First-principles data

compound; system; theory; remark; reaction energy of passivation referenced to H2 and O2 molecules (exothermic < 0), Fermi level at amorphous InGaZnO4 mid-gap [eV]; passivation reaction energy (negative if exothermic) from H2O (Fermi level at mid-gap of amorphous InGaZnO4) [eV]
O vacancy with added H and OH near the interface of amorphous SiO2 on amorphous InGaZnO4 (model 2); 1.7 angstroms inside the SiO2 (amorphous) from interface 1; HSE06 hybrid DFT; "one site in one model; includes a wider rearrangement of the stack; a lower structure may be missing; not checked against measurements"; -3.43; -0.82